Crystal & Symmetry & Method & Remark & Largest lasting moment of a d shell in the paramagnet [μB] & Largest instantaneous moment of a d shell [μB] \\
\hline
Sr2LaRuO6 & R-3 & PBEsol+DMFT & not the ground state & 2.405 & 2.712 \\